orthorhombic CrAl₂N₃ (space group Pmmn, no. 59) / PBE (remark: not the ground state) / net moment 0.47 μB/atom
trigonal VHfSSe₃ (space group P3m1, no. 156), ferromagnetic configuration / LDA / net moment 0.15 μB/atom